Calculated properties

aqueous cleavage of the Si-O bond of Si(OSiH3)2(SiH3)-OSiH3 (a cluster model of silicon's native oxide) by HF with H3O⁺, 3 additional explicit water molecules, 1 M preassociated etchant, associative pathway; ωB97M-V/C-PCM//B3LYP-D4 (remark: this method missed its lab check); ΔG(separated reactants → reactant complex) at 25 °C: 49.2 kJ mol⁻¹
aqueous oxidation of the Si-Si bond of SiH3-SiH3 (a cluster model of silicon) by peracetic acid with HF, one-step oxidation mechanism, with 3 additional explicit waters, etchant as a preformed complex at 1 M; PBE0-D3(BJ)/SMD//B3LYP-D4 (remark: this method missed its lab check); ΔG(separated reactants → reactant complex) at 25 °C: 26.2 kJ mol⁻¹
Ta–O bond cleavage in TaO(OH)2-OTaO(OH)2 (a cluster model of Ta2O5) by HF in aqueous solution, 2 additional explicit H₂O, etchant at 1 mol L⁻¹, path starting with binding of the new group at the metal center; LC-ωPBE-D3(BJ)/SMD//B3LYP-D4 (remark: this method missed its lab check; includes the metal's uptake of water; the metal may hold too few waters; forms with a further bridge, which can be much lower, were left out); ΔG(separated reactants → reactant complex) at 25 °C: -37.0 kJ mol⁻¹; intermediate free energy referenced to the free reactants (bond not yet broken, entering group other than water bonded to the metal, 25 °C): -97.3 kJ mol⁻¹; free energy of the product complex with respect to the isolated reactants at 25 °C: -53.9 kJ mol⁻¹
the aqueous cleavage of the Si-O bond of Si(OSiH3)F2-OSiH3 (a cluster model of SiO2) by OH⁻, 6 further explicit waters, etchant at 1 mol/L, associative path; PBE0-D3(BJ)/SMD//B3LYP-D4 (remark: this method missed its lab check); ΔG(separated reactants → reactant complex) at 25 °C: 35.7 kJ mol⁻¹; activation free energy ΔG‡ from the isolated reactants to TS1 at 25 °C (H transfer with formation of the Si-O bond): 44.2 kJ mol⁻¹; Gibbs energy change from the separated reactants to the first intermediate (adduct) at 25 °C: -44.1 kJ mol⁻¹; Gibbs free energy of TS2 (Si–O bond formation) relative to the separated reactants at 25 °C: 3.3 kJ mol⁻¹; ΔG(separated reactants → adduct Int2) at 25 °C: -4.9 kJ mol⁻¹; free energy of the third transition state (2 hydrogen transfers) relative to the isolated reactants at 25 °C: 21.7 kJ mol⁻¹